First-principles data

## perovskite KTaO3, (110) film at +2% biaxial strain, space group Cmm2, pseudocubic axes a ≤ b
PBEsol on r2SCAN+rVV10 geometries results
remark: not checked against measurements
mean Born effective charge of K along a: 1.15 e
mean Born effective charge of K along b: 1.15 e
mean Born effective charge of K along c: 1.17 e
mean Born effective charge of Ta along a: 8.61 e
mean Born effective charge of Ta along b: 8.61 e
mean Born effective charge of Ta along c: 7.68 e